Calculated properties

Compound, Space group, Case, Theory, Remark, Result
monoclinic hafnium oxide, -, "(C_O–S_O) defect complex, in its lowest form at each charge", r²SCAN, the supercell may bias an open shell's anisotropy; not checked against measurements, "strain derivative of the defect formation energy, dE_f/dε, for biaxial tension in the (001) plane, q = +1, E_F at the VBM -237 meV/%; slope of defect formation energy vs. tensile strain, uniaxial stress along [100], charge +1, Fermi level at the valence band edge -43 meV/%"
α-quartz silica, -, "(Ga_Si–Mg_Si) defect complex, in its lowest form at each charge", r²SCAN, the supercell may bias an open shell's anisotropy; not checked against measurements, "biaxial strain coefficient of the formation energy, (001) plane, tensile strain positive, charge state q = 0 -61 meV/%; lowest slope of formation energy vs. tensile strain among defect orientations, uniaxial stress along [100], charge 0 -47 meV/%; dE_f/dε for uniaxial stress ∥ [100] (ε > 0 in tension, q = 0, max. over orientations) -2 meV/%"
alpha-alumina, "R-3c, No. 167", "(Ca_Al–Si_Al) defect complex, in its lowest form at each charge", r²SCAN, the supercell may bias an open shell's anisotropy; not checked against measurements, "strain derivative of the defect formation energy, dE_f/dε, for biaxial tension in the (001) plane, q = +1, E_F at the VBM -184 meV/%; dE_f/dε for uniaxial stress ∥ [100] (ε > 0 in tension, q = +1, E_F = E_VBM, min. over orientations) -90 meV/%; formation energy change per unit tensile strain under [100] uniaxial stress, highest value over orientations, q = +1, E_F at the valence band maximum -47 meV/%"
monoclinic zirconia, "P2_1/c, No. 14", "(Sc_Zr–V_O) defect complex, in its lowest form at each charge", DD-r2SCAN, the supercell may bias an open shell's anisotropy; not checked against measurements, "biaxial strain coefficient of the formation energy, (001) plane, tensile strain positive, charge state q = 0 29 meV/%; slope of defect formation energy vs. axial tensile strain, uniaxial stress in the [100] direction, q = 0 -9 meV/%"